DFT results

According to r2SCAN+rVV10 on rescaled r2SCAN geometries, a H_i center in MoN in Pnma, orthorhombic (other low-energy H position, 3 Mo + 4 N coordination, distance to nearest ideal Mo site 1.73 Å) (remark: not checked against measurements) has an energy relative to the most stable r2SCAN site (H with 3 Mo and 4 N neighbors) excluding zero-point energy of 0.07 eV. According to LDA, t-ZrO2:Sb (P42/nmc) with 12.5% Sb on the cation sublattice and 3.12% charge-compensating V_O on the O sublattice (fully relaxed Zr28Sb4O62 supercell, one special quasi-random structure) (remark: not checked against measurements; the tetragonal cell is distorted, and is tetragonal only on average) has a shortest edge length of the pseudo-cubic unit cell of 5.051 angstrom, an intermediate pseudocubic lattice constant of 5.079 angstrom and a longest pseudocubic lattice parameter of 5.164 angstrom.